First-principles data

With r²SCAN+rVV10, we obtain for a 4-layer stack of WS2 in AbA BcB AbA BaB stacking (sites lettered from the bottom, anions in capitals) an interplanar spacing across the van der Waals gap between layers 1 and 2 from the bottom of 3.128 Å, an interplanar spacing across the van der Waals gap between layers 2 and 3 from the bottom of 3.120 Å and an interplanar spacing across the van der Waals gap between layers 3 and 4 from the bottom of 3.136 Å.
Calculations on a 5-layer stack of WSe2 in AbA CaC AbA CaC AcA stacking (sites labeled bottom to top, uppercase for anions and lowercase for cations) with LDA (remark: not checked against measurements) yield an interplanar spacing across the van der Waals gap between layers 1 and 2 from the bottom of 3.083 Å, an interplanar spacing across the van der Waals gap between layers 2 and 3 from the bottom of 3.089 Å, an interplanar spacing across the van der Waals gap between layers 3 and 4 from the bottom of 3.089 Å and an interplanar spacing across the van der Waals gap between layers 4 and 5 from the bottom of 3.065 Å.